In$_2$Ga$_2$Sb$_3$As (P3m1) by optB86b-vdW → enthalpy of formation -0.06 eV per atom
Ta$_3$Nb$_2$Rh (P4/mmm) by r2SCAN+SOC → enthalpy of formation -0.20 eV per atom